Simulation summary

Mn5Ni3PdPt (Amm2); PET-OMat-S (machine-learned potential); ΔHf: -0.13 eV per atom
Mg2HfO4 (C2/m); DFT (r2SCAN); ΔHf: -3.33 eV per atom
TaCoRu (P63/mmc); vdW-DF (remark: doubtful: it includes the strain energy of another functional's geometry); ΔHf: -0.26 eV per atom
Pb4S4SnTe (R3m); rev-vdW-DF2; ΔHf: -0.60 eV per atom
LaO6Pb2Ta (R-3); vdW-DF-C09; ΔHf: -2.53 eV per atom
HfMn2Ni9 (I4/mmm), I4/mmm order with 56% unlike pairs; r²SCAN+rVV10 (remark: doubtful: it includes the strain energy of another functional's geometry); ΔHf: -0.27 eV per atom
Sc2RuCu (Fm-3m); DFT-PBEsol; ΔHf: -0.44 eV per atom
HfMnRhCo (F-43m); DFT-PBEsol; ΔHf: -0.38 eV per atom
Ni2SbTi (Fm-3m); DFT (LDA); ΔHf: -0.42 eV per atom
Ti3MoGe2 (P-3m1); MS-PBEl (remark: doubtful: it includes the strain energy of another functional's geometry); ΔHf: -0.54 eV per atom
Ga2Mn3Si (Cmmm); OFR2 (remark: doubtful: it includes the strain energy of another functional's geometry); ΔHf: -0.19 eV per atom
Ag3In2 (P-3m1); AM05; ΔHf: -0.02 eV per atom